DFT results

[r2SCAN meta-GGA] TiSb2 (I4/mcm), (1 0 1) surface plane, slab thickness = 4.3 Å: density of states within about 0.2 eV of the Fermi level = 0.918 states/eV per atom
[rVV10] Ni2PAs (P-6m2), (11-20) surface plane, slab thickness = 7.0 Å: density of states within about 0.2 eV of the Fermi level = 0.593 states/eV per atom